Calculated properties

Formula	Space group	Case	Functional	Remark	Defect formation enthalpy ΔHf [eV]
Cl2H4MnO2	C2/m, #12	neutral Cu interstitial (Cu_i), 36-atom supercell, referenced to the pure elements	LDA	not the ground state; doubtful: it includes the strain energy of another functional's geometry	2.89
Pb7S2Se2Te3	C2/m	neutral Pb vacancy (site 1 of 4), 42-atom cell, from the pure elements	vdW-DF-cx	doubtful: it includes the strain energy of another functional's geometry	2.43
P5Sb	Cm, #8	neutral P vacancy defect (VP) (site 4 of 5), 60-atom simulation cell, Sb-rich chemical potentials	r²SCAN+D3(BJ)	-	1.49
Ga4Ir3RuY2	P-4m2, #115	neutral Ga vacancy defect (VGa) (site 2 of 3), 30-atom supercell, referenced to the pure elements	r²SCAN+SOC	doubtful: it includes the strain energy of another functional's geometry	1.36